Simulation summary

We ran HSE06 on r²SCAN geometries on an O atom (bonded to 3 In and 1 Zn; 3.17 Å from the defect) at an O vacancy holding two H (charge +2; as one H on metal and a hydroxyl; the missing O was bonded to 1 In and 2 Zn; nearest metals Zn at 1.7 Å, In at 2.1 Å, Zn at 2.5 Å, In at 3.4 Å and In at 3.5 Å) in a-In-Zn-O (cation ratio In:Zn = 2:1) (remark: such values missed their lab check; a learned potential made the glass) and found that its ¹⁷O quadrupole coupling constant (C_Q) is 2.96 MHz.

We ran HSE06 on r²SCAN geometries on an O atom (bonded to 2 In and 1 Ga at 1.82 to 2.25 Å) in amorphous In-Ga oxide (In:Ga = 3:1) (defect-free, quenched sample 7) (remark: such values missed their lab check; a learned potential made the glass) and found that its ¹⁷O quadrupole coupling constant (C_Q) is 5.27 MHz.

When an O atom (bonded to 4 In; 3.93 Å from the defect) at an O vacancy holding two H (charge 0; as two H on metals; the missing O was bonded to 3 In and 1 Zn; nearest metals In at 2.2 Å, Zn at 2.2 Å, In at 2.3 Å, In at 2.5 Å and Ga at 3.2 Å) in amorphous indium gallium zinc oxide with an atomic ratio of In:Ga:Zn = 4:1:1 is calculated with LAK on r²SCAN geometries (remark: such values missed their lab check; a learned potential made the glass), the ¹⁷O quadrupole coupling constant (C_Q) is 2.11 MHz.

We ran HSE06 on r²SCAN geometries on an O atom (bonded to 3 Ga; 2.60 Å from the defect) at interstitial H (charge -1; as a hydroxyl; nearest metals In at 2.4 Å, Ga at 2.4 Å, Ga at 2.5 Å, Ga at 2.8 Å and Ga at 3.1 Å) in a-In-Ga-O (cation ratio In:Ga = 1:1) (remark: such values missed their lab check; a learned potential made the glass; it may ionize in a larger cell; metals trap two of the electrons, and in HSE06 such forms are almost never as stable as charge +1) and found that its ¹⁷O quadrupole coupling constant (C_Q) is 6.22 MHz.

We ran r2SCAN on an O atom (bonded to 2 In, 1 Ga and 1 Zn; 3.69 Å from the defect) at an O vacancy with one H 4.0 Å away (charge -1; as H on metal; the missing O was bonded to 1 In, 1 Ga and 1 Zn; the metals nearest to the vacant site are Ga at 1.4 Å, In at 1.7 Å, Zn at 2.2 Å, Zn at 3.3 Å and In at 3.5 Å) in amorphous-phase InGaZnO₄ (remark: such values missed their lab check; a learned potential made the glass; metals trap two of the electrons, and in HSE06 such forms are almost never as stable as charge +1) and found that its ¹⁷O quadrupole coupling constant (C_Q) is -2.49 MHz and its electric-field-gradient (EFG) asymmetry η is 0.69.

When an O atom (bonded to 1 Ga and 2 Zn; 3.26 Å from the defect) at interstitial H (charge +1; as a hydroxyl; nearest metals Ga at 2.2 Å, Ga at 2.4 Å, Ga at 2.6 Å, Ga at 3.1 Å and Zn at 3.3 Å) in a-Ga-Zn-O (cation ratio Ga:Zn = 2:1) is calculated with HSE06 on r²SCAN geometries (remark: such values missed their lab check; a learned potential made the glass), the ¹⁷O quadrupole coupling constant (C_Q) is 5.58 MHz.

When an O atom (bonded to 2 In and 1 Ga; 3.40 Å from the defect) at interstitial H (charge +1; as a hydroxyl; nearest metals Ga at 2.5 Å, Zn at 2.6 Å, Zn at 2.8 Å, In at 2.9 Å and In at 2.9 Å) in amorphous In-Ga-Zn oxide (In:Ga:Zn = 2:3:1) is calculated with r2SCAN (remark: such values missed their lab check; a learned potential made the glass), the ¹⁷O quadrupole coupling constant (C_Q) is 5.60 MHz and the electric-field-gradient (EFG) asymmetry η is 0.40.

We ran HSE06 on r²SCAN geometries on an O atom (bonded to 1 In and 2 Ga; 3.44 Å from the defect) at interstitial H (charge +1; as a hydroxyl; nearest metals Ga at 2.5 Å, Ga at 2.6 Å, In at 2.8 Å, Ga at 2.8 Å and In at 2.9 Å) in a-In-Ga-O (cation ratio In:Ga = 1:5) (remark: such values missed their lab check; a learned potential made the glass) and found that its ¹⁷O quadrupole coupling constant (C_Q) is 4.80 MHz.

We ran HSE06 on r²SCAN geometries on an O atom (bonded to 2 In and 1 Zn; 3.11 Å from the defect) at an O vacancy with two H 2.1 and 4.1 Å away (charge +2; as one H on metal and a hydroxyl; the missing O was bonded to 1 In and 2 Ga; the metals nearest to the vacant site are Ga at 2.4 Å, In at 2.5 Å, Ga at 2.6 Å, In at 3.2 Å and In at 3.3 Å) in amorphous In-Ga-Zn oxide (In:Ga:Zn = 3:2:1) (remark: such values missed their lab check; a learned potential made the glass) and found that its ¹⁷O quadrupole coupling constant (C_Q) is 5.43 MHz.

When an O atom (bonded to 3 In and 1 Ga; 3.20 Å from the defect) at an O vacancy holding two H (charge 0; as two H on metals; the missing O was bonded to 1 In and 2 Ga; nearest metals Ga at 2.0 Å, Ga at 2.2 Å, In at 2.7 Å, In at 3.4 Å and In at 3.6 Å) in amorphous indium gallium zinc oxide with an atomic ratio of In:Ga:Zn = 3:1:1 is calculated with HSE06 on r²SCAN geometries (remark: such values missed their lab check; a learned potential made the glass), the ¹⁷O quadrupole coupling constant (C_Q) is 4.12 MHz.

When an O atom (bonded to 2 In and 2 Zn; 3.00 Å from the defect) at an O vacancy (charge +2; the missing O was bonded to 1 In and 3 Zn; nearest metals Zn at 2.1 Å, Zn at 2.3 Å, In at 2.6 Å, Zn at 2.9 Å and Zn at 2.9 Å) in a-In-Zn-O (cation ratio In:Zn = 1:2) is calculated with LAK on r²SCAN geometries (remark: such values missed their lab check; a learned potential made the glass; the sign means little, as η is near 1), the ¹⁷O quadrupole coupling constant (C_Q) is 2.46 MHz.

We ran LAK on r²SCAN geometries on an O atom (bonded to 3 In and 1 Ga; 3.63 Å from the defect) at interstitial H (charge -1; as H on metal; nearest metals In at 1.9 Å, In at 2.0 Å, In at 2.3 Å, Ga at 3.2 Å and In at 3.3 Å) in a-In-Ga-O (cation ratio In:Ga = 2:1) (remark: such values missed their lab check; a learned potential made the glass; usually not the lowest form at this charge) and found that its ¹⁷O quadrupole coupling constant (C_Q) is 2.12 MHz.